Na5CuO2Te in P4/mmm, species: Na
functional: r2SCAN
energy to give off solid Na: 0.97 eV per Na atom
mass that the first step gives off as Na: 11.3 %